crystal & symmetry & system & functional & remark & formation energy E_f [eV] \\
\hline
lanthanum rhodium platinum boride LaRh2PtB & P4/mmm, No. 123 & neutral B vacancy defect, 30-atom cell, chemical potentials of the pure elements & HSE06 & doubtful: it includes the strain energy of another functional's geometry & 1.32 \\
sodium strontium tantalum oxide NaSrTa2O6 & Cmmm, No. 65 & neutral O vacancy defect (site 2 of 3), 30-atom cell, chemical potentials of the pure elements & r²SCAN & - & 6.92 \\
palladium cobalt germanide PdCoGe & P-62m, No. 189 & neutral Ge vacancy defect (next to 3 Co, 2 Ge and 6 Pd), 27-atom cell, chemical potentials of the pure elements & HSE06 & not the ground state; doubtful: it includes the strain energy of another functional's geometry & 0.05 \\
InAl6P4As3 & R3m & neutral As-on-Al antisite (site 3 of 6), 42-atom cell, from the pure elements & PET-OMAD-S (machine-learned potential) & - & 2.33 \\
intermetallic Ag9Zn2Al & P4/mmm, No. 123 & neutral Zn on the Ag site (site 2 of 4), 24-atom cell, chemical potentials of the pure elements & vdW-DF3-opt2 & doubtful: it includes the strain energy of another functional's geometry & 0.11 \\
Ba2CaYTe4 & P2/m & neutral Te vacancy (next to 3 Ba, 2 Ca and 1 Y), 32-atom cell, from the pure elements & PBEsol & - & 4.07 \\
Sr3Cu2Sn7 & P2/m & neutral Cu vacancy, 24-atom cell, from the pure elements & r²SCAN & - & 0.34 \\
lanthanum palladium silicide La2PdSi3 & Fmmm, No. 69 & neutral Si on the Pd site, 24-atom cell, chemical potentials of the pure elements & HSE06 & doubtful: it includes the strain energy of another functional's geometry & 1.62 \\
AlB3P3As & Pm, No. 6 & neutral As vacancy defect, 32-atom cell, chemical potentials of the pure elements & MACE-MPA-0 (machine-learned potential) & - & 1.50 \\
yttrium zirconium oxide Y3ZrO & Pm-3m, No. 221 & neutral O vacancy defect, 40-atom cell, chemical potentials of the pure elements & OFR2 & doubtful: it includes the strain energy of another functional's geometry & 5.94 \\
intermetallic Pt2Au13 & P-1, No. 2 & neutral interstitial O, Pt-rich limit, 30-atom supercell & MACE-MPA-0 (machine-learned potential) & - & 0.69 \\
Sc2Ga2GeO8 & C2/m, No. 12 & neutral Ge on the Ga site, 26-atom cell, chemical potentials of the pure elements & r2SCAN+D3(BJ)-ATM & - & 2.93 \\
ordered ZnS0.75Te0.25 & Amm2, No. 38 & neutral native Zn interstitial, 32-atom cell, chemical potentials of the pure elements & HSE06 & - & 2.58 \\
intermetallic ScRuGa & P-62m, No. 189 & neutral Ga vacancy defect (next to 3 Ru and 6 Sc), 27-atom cell, chemical potentials of the pure elements & PBEsol & - & 2.19 \\
intermetallic Sr2AuZn4Sn3 & P-4m2, No. 115 & neutral Sn vacancy defect (4-fold site), 30-atom cell, chemical potentials of the pure elements & PET-OMat-S (machine-learned potential) & - & 0.96 \\
Sc2GeTe & R-3m, No. 166 & neutral Sc vacancy defect, 28-atom cell, chemical potentials of the pure elements & r²SCAN & - & 4.40 \\
ordered Sb2Se0.5Te2.5 & - & neutral Sb vacancy defect (next to 2 Se and 4 Te) in a sheet, 20-atom cell, chemical potentials of the pure elements & r2SCAN+rVV10 & doubtful: it includes the strain energy of another functional's geometry & 1.75 \\
Zr2PdNiCu2Ga2 & P-4m2, No. 115 & neutral Cu vacancy defect (8-fold site), 32-atom cell, chemical potentials of the pure elements & r²SCAN & - & -0.14 \\
strontium palladium zinc germanide SrPdZnGe2 & I-4m2, No. 119 & neutral Zn on the Pd site, 25-atom cell, chemical potentials of the pure elements & PBEsol & doubtful & 0.82 \\
intermetallic Sc5Cu2 & C2/c, No. 15 & neutral Sc vacancy defect (next to 4 Cu and 8 Sc), Sc-rich limit, 28-atom supercell & PBEsol & - & 1.55 \\
HfSiS & P4/nmm & neutral Hf vacancy, 24-atom cell, from the pure elements & PET-OMAD-S (machine-learned potential) & - & 4.12 \\
lithium scandium manganese selenide Li2ScMnSe4 & P2/m, No. 10 & neutral Sc vacancy defect, 32-atom cell, chemical potentials of the pure elements & r²SCAN & - & 7.17 \\
intermetallic Ta2Fe3Co & R-3m, No. 166 & neutral Ta on the Fe site, 24-atom cell, chemical potentials of the pure elements & SevenNet-l3i5 (machine-learned potential) & - & 0.62 \\
rock-salt indium(III) nitride & - & neutral interstitial Co, 32-atom cell, chemical potentials of the pure elements & r2SCAN+rVV10 & - & 4.79 \\
ordered In0.8Al0.2Sb & I-4, No. 82 & neutral native In interstitial, 40-atom cell, chemical potentials of the pure elements & MACE-MPA-0 (machine-learned potential) & - & 1.23 \\
intermetallic V6FeIr & Pm-3, No. 200 & neutral interstitial N, 32-atom cell, chemical potentials of the pure elements & LDA & doubtful: it includes the strain energy of another functional's geometry & -1.54 \\
sodium hydrogen selenide (NaHSe) & Ama2, No. 40 & neutral Se vacancy defect, 24-atom cell, chemical potentials of the pure elements & PET-OMat-S (machine-learned potential) & - & 2.13 \\
Pd7AlGe2 & I4/mmm & neutral Pd vacancy (11-fold site), 30-atom cell, from the pure elements & PET-OMat-S (machine-learned potential) & - & 1.35 \\
YCo3 & C2/m & neutral N interstitial, 36-atom cell, Y-rich & PET-OMat-S (machine-learned potential) & - & -0.19 \\
barium palladium aluminum boride Ba2Pd6AlB & C2/m, No. 12 & neutral Pd vacancy defect, 30-atom cell, chemical potentials of the pure elements & N12 & doubtful: it includes the strain energy of another functional's geometry & 1.68 \\
VAgAl2 & P4/mmm & neutral Ag-on-V antisite, 32-atom cell, from the pure elements & PBEsol & - & 0.70 \\
Pd2GeO6 & - & neutral O vacancy defect (next to 3 Pd) in a sheet, 27-atom cell, chemical potentials of the pure elements & MACE-MPA-0 (machine-learned potential) & - & 2.03 \\